Computed values

Crystal & Space group & Case & Method & Result \\
\hline
IrRhCoCu intermetallic & P3m1, No. 156 & - & PET-OMat-S (machine-learned potential) & single-crystal elastic constant C44 67.48 GPa; Poisson's ratio (Hill) 0.299; polycrystalline longitudinal sound velocity 4.977 km/s; v$_t$ (polycrystal) 2.664 km/s; elastic Debye temperature θ$_D$ 375.4 K \\
SrZn$_3$ intermetallic & R$\bar{3}$m, No. 166 & - & PBEsol & elastic Debye temperature θ$_D$ 252.3 K \\
hafnium titanium molybdenum carbide HfTi$_3$Mo$_4$C$_8$ & P2/m, No. 10 & neutral V$_{\mathrm{C}}$ defect (site 1 of 3), 32-atom cell, from the pure elements & r2SCAN & energy of formation -0.16 eV \\
potassium tantalum lead oxide K$_3$Ta$_2$PbO$_9$ & P$\bar{3}$m1, No. 164 & neutral Pb$_{\mathrm{Ta}}$ defect, 30-atom cell & r2SCAN & electronic DOS in a window of about ±0.4 eV centered on the Fermi energy 0.592 states/eV per atom \\